Simulation summary

monoclinic C13H22O3 (space group P21) by r2SCAN+SOC → r2SCAN E_g w/ SOC 5.09 eV
tetragonal AgCu2Se4Ta (space group P-42m) by r2SCAN+SOC → r2SCAN E_g w/ SOC 1.66 eV